Compound, Case, Functional, Remark, "Log10 of the rate of crossing the barrier in s⁻¹ (from the gas at 1 Torr, per free site, 100 °C)", "Log10 of the rate of crossing the barrier in s⁻¹ (from the gas at 1 Torr, per free site, 200 °C)", "Log10 of the rate of crossing the barrier in s⁻¹ (from the gas at 1 Torr, per free site, 300 °C)", "Log10 of the rate of crossing the barrier in s⁻¹ (from the gas at 1 Torr, per free site, 400 °C)"
α-cristobalite SiO2(101) with 4.9 single Si-OH groups per nm², "reaction O-Co(C5H5)* + H2 → O-CoH* + CpH (co-reactant's ligand exchange; following O-H* + CoCp2 → O-Co(C5H5)* + CpH; the grafted Co is bonded to one O and one OH of the surface), 1.63 nm² surface cell", transition-state theory on rev-vdW-DF2//r2SCAN+rVV10, r2SCAN+rVV10 missed its lab check on barriers; a spin crossing wasn't calculated; its electronic state is in doubt; the products lie above the transition state; the reference surface isn't in its lowest form, -0.9, 0.0, 0.6, 1.0